Simulation summary

We ran AM05 on Li₂SrGeSe₄ [I4̄2m] and found that its harmonic mean of the directional hole effective masses is 0.632 m_e.
We ran r²SCAN+D3(BJ) on C₁₀H₁₀Cl₂ZnN₆O₂ [P1̄] and found that its harmonic mean of the directional hole effective masses is 1.653 m_e.